| formula | system | method | remark | energy relative to C on the surface [eV] |
|---|---|---|---|---|
| subsurface interstitial C under the Al-terminated NiAl(100) surface | 1.5 C atoms/nm², most stable site 2.15 to 4.3 Å deep | rev-vdW-DF2 | this method missed its lab check on pure metals | 2.69 |